Formula	Space group	Method	Result
BiSnY2	R-3m, #166	r2SCAN meta-GGA	magnetic moment 0.00 μB/atom
Al5O3N3	Pmm2, #25	AFQMC on cohesion (with the RPA's size correction)	AFQMC cohesive energy 6.00 eV atom⁻¹; correlation share of E_coh 32 %